DFT results

crystal & functional & nearest surface Si distance from adsorbate Pt [angstrom] & nearest surface Si distance from adsorbate C [angstrom] & longest platinum-carbon bond length in the adsorbate [angstrom] & longest C-C bond length in the adsorbate [angstrom] \\
\hline
Pt(CH2)(CH3)2Cp adsorbed on Si-terminated PtSi(011) (axes b < a < c) & rev-vdW-DF2 & 2.48 & 1.90 & 2.46 & 1.51 \\